{"formula": "TiYLaO₅", "sg": "Pnma", "xc": "r2SCAN+rVV10", "magnetic moment [μB/atom]": 0.00}
{"formula": "Cs₁₂GaGe₄NbS₁₈", "sg": "Cm", "xc": "r2SCAN+rVV10", "formation energy [eV/atom]": -1.22}
{"formula": "La2ZnRhSe6", "sg": "P1", "xc": "r2SCAN+rVV10", "formation energy [eV/atom]": -1.45}
{"formula": "Sn₃InSb (015) surface", "sg": "Imma", "xc": "r2SCAN+rVV10", "surface energy [J/m2]": 0.59}